{"compound": "(100)-oriented orthorhombic TlNO3 surface", "system": "O termination above O and NO2", "method": "r2SCAN", "outer atoms move out from slab middle (O) [Å]": -0.01}